InGaAl2N4 in R3m / PBEsol on HSE06 bands + spin-orbit coupling / hole mobility perpendicular to the c axis at 300 K: 37.31 cm2/V·s / μh,c (300 K): 0.063 cm2/V·s / average μh in the strain plane at 300 K: 37.31 cm2/V·s / 300 K hole mobility in the direction normal to the strained plane: 0.063 cm2/V·s
AlBP2 in P3m1 / PBEsol on HSE06 bands + spin-orbit coupling / hole mobility perpendicular to the c axis at 300 K: 361.9 cm2/V·s / μh,c (300 K): 179.6 cm2/V·s / μh along the stress axis at 300 K: 361.9 cm2/V·s / average hole mobility perpendicular to the stress at 300 K: 270.7 cm2/V·s
MgZnTe2 in P-4m2 / PBEsol on HSE06 bands + spin-orbit coupling / hole mobility perpendicular to the c axis at 300 K: 60.35 cm2/V·s / μh,c (300 K): 57.33 cm2/V·s / average μh in the strain plane at 300 K: 58.84 cm2/V·s / 300 K hole mobility in the direction normal to the strained plane: 60.35 cm2/V·s
tetragonal SiS2 / PBEsol on HSE06 bands + spin-orbit coupling / hole mobility perpendicular to the c axis at 300 K: 23.11 cm2/V·s / μh,c (300 K): 22.85 cm2/V·s / average μh in the strain plane at 300 K: 22.98 cm2/V·s / 300 K hole mobility in the direction normal to the strained plane: 23.11 cm2/V·s
Ge2SeTe in No. 160 / PBEsol on HSE06 bands + spin-orbit coupling / hole mobility perpendicular to the c axis at 300 K: 196.5 cm2/V·s / μh,c (300 K): 117.1 cm2/V·s / average μh in the strain plane at 300 K: 196.5 cm2/V·s / 300 K hole mobility in the direction normal to the strained plane: 117.1 cm2/V·s
Zn2STe in No. 160 / PBEsol on HSE06 bands + spin-orbit coupling (remark: doubtful) / hole mobility perpendicular to the c axis at 300 K: 217.4 cm2/V·s / μh,c (300 K): 33.91 cm2/V·s / average μh in the strain plane at 300 K: 125.7 cm2/V·s / 300 K hole mobility in the direction normal to the strained plane: 217.4 cm2/V·s
Y2O2Se in P-3m1 / PBEsol on HSE06 bands + spin-orbit coupling / hole mobility perpendicular to the c axis at 300 K: 44.31 cm2/V·s / μh,c (300 K): 6.413 cm2/V·s / average μh in the strain plane at 300 K: 44.31 cm2/V·s / 300 K hole mobility in the direction normal to the strained plane: 6.413 cm2/V·s
tin zinc sulfide (SnZnS2) in No. 160 / PBEsol on HSE06 bands + spin-orbit coupling / hole mobility perpendicular to the c axis at 300 K: 15.96 cm2/V·s / μh,c (300 K): 78.90 cm2/V·s / average μh in the strain plane at 300 K: 15.96 cm2/V·s / 300 K hole mobility in the direction normal to the strained plane: 78.90 cm2/V·s